DFT results

formula	space group	system	functional	remark	work function φ [eV]
Sn2AgAu	P21/m	(001) face, slab thickness = 14.1 Å	vdW-DF	-	3.99
SnWS2Se2	Cm	2D form, 2-layer-thick film	r2SCAN+rVV10	doubtful	5.89
InAuMg	F-43m	(110) face, slab thickness = 11.4 Å	r²SCAN	-	4.10
Ni5Pt2Fe3	P4/mmm	(110) face, slab thickness = 5.5 Å	PBEsol	-	5.03
Ag3Mg	-	(0001)-cut slab, thickness ≈ 7 Å, Zn substituted for the outermost Ag	HISS	-	4.28
PdZn5	-	(010) film, about 12 Å thick	PBEsol	-	4.49
La4N2O	-	(11-20)-cut slab, ca. 9 Å thick, in the ordered crystal's own setting	HSEsol	doubtful: this k-mesh is coarse for a metal	2.52
SnTa2HfSe8	P2/m	2D form, 1-layer slab	r2SCAN+rVV10	-	5.30
MoTa4	I4/m	(100) face, slab thickness = 10.9 Å	r²SCAN	-	4.01
CoPt5	Cmmm	(100) surface, 7.7 Å film	HSE03	doubtful: the cells may be in different spin or electronic states, so their differences needn't come from the stated change	5.33
AlPtCaSr	R3m	(11-20) face, slab thickness = 8.6 Å	LDA	-	3.32
ordered Hf0.5Ti0.5Te2	P2/m	2D form, 3-layer-thick film	HSE06+D3(BJ)	-	4.83